Calculated properties

Within the study of doping limits (r²SCAN+rVV10, against HSE06's band edges), skippenite (Bi2TeSe2) is found to have a n-type doping limit below the conduction-band bottom of 0.06 eV and a p-type doping limit above the valence-band top of 0.13 eV.
Within the study of doping limits (r²SCAN, against HSE06's band edges), Sc3InS6 (space group R3) is found to have a n-type doping limit below the conduction-band bottom of 0.102 eV and a p-type doping limit above the valence-band top of 0.70 eV.
Within the study of doping limits (r²SCAN+rVV10, against HSE06's band edges), Ga4SnSb2Se (space group I-42m) is found to have a n-type doping limit below the conduction-band bottom of 0.41 eV, a p-type doping limit above the valence-band top of 0.15 eV and a higher doping limit of 0.41 eV.
BaIn2Sb4 (space group Pnma) was studied in the study of doping limits (r²SCAN+rVV10, against HSE06's band edges), where its n-type doping limit below the conduction-band bottom equals -0.09 eV and its p-type doping limit above the valence-band top equals -0.36 eV.
Within the study of doping limits (r²SCAN+rVV10, against HSE06's band edges), BiIrS (space group P213) is found to have a n-type doping limit below the conduction-band bottom of -0.09 eV and a p-type doping limit above the valence-band top of -0.67 eV.
Within the study of doping limits (r²SCAN, against HSE06's band edges), stannite-type Cu2HgSnS4 is found to have a n-type doping limit below the conduction-band bottom of 0.03 eV and a p-type doping limit above the valence-band top of 0.20 eV.
CdAlSbSe (space group R3m) was studied in the study of doping limits (r²SCAN+rVV10, against HSE06's band edges), where its n-type doping limit below the conduction-band bottom equals -0.06 eV and its p-type doping limit above the valence-band top equals 0.18 eV.
Sc2(CN2)3 (space group R-3c) was studied in the study of doping limits (r²SCAN, against HSE06's band edges), where its n-type doping limit below the conduction-band bottom equals 0.68 eV, its p-type doping limit above the valence-band top equals 1.83 eV and its higher doping limit equals 1.83 eV.
Zn3TeS2 (space group Cc) was studied in the study of doping limits (r²SCAN+rVV10, against HSE06's band edges), where its n-type doping limit below the conduction-band bottom equals 0.26 eV, its p-type doping limit above the valence-band top equals -0.34 eV and its lower doping limit equals -0.34 eV.
Within the study of doping limits (r²SCAN+rVV10, against HSE06's band edges), Ag2CdSnSeS3 (space group Cm) is found to have a n-type doping limit below the conduction-band bottom of 0.08 eV and a p-type doping limit above the valence-band top of 0.37 eV.
Ga2GeSe (space group I-42d) was studied in the study of doping limits (r²SCAN, against HSE06's band edges), where its n-type doping limit below the conduction-band bottom equals 0.14 eV and its p-type doping limit above the valence-band top equals 0.14 eV.
Cu2HgGeSe2S2 (space group C2) was studied in the study of doping limits (r²SCAN, against HSE06's band edges), where its n-type doping limit below the conduction-band bottom equals 0.12 eV and its p-type doping limit above the valence-band top equals 0.02 eV.
Within the study of doping limits (r²SCAN+rVV10, against HSE06's band edges), Pb2SiSe4 (space group P21/c) is found to have a n-type doping limit below the conduction-band bottom of 0.55 eV.
corundum-type Mg4Ta2O9 was studied in the study of doping limits (r²SCAN, against HSE06's band edges), where its n-type doping limit below the conduction-band bottom equals 0.47 eV.
Within the study of doping limits (r²SCAN+rVV10, against HSE06's band edges), SnGe7Te8 (space group R3m) is found to have a n-type doping limit below the conduction-band bottom of 0.69 eV and a p-type doping limit above the valence-band top of -0.62 eV.
rock-salt SrO was studied in the study of doping limits (r²SCAN, against HSE06's band edges), where its n-type doping limit below the conduction-band bottom equals -0.35 eV and its p-type doping limit above the valence-band top equals 0.19 eV.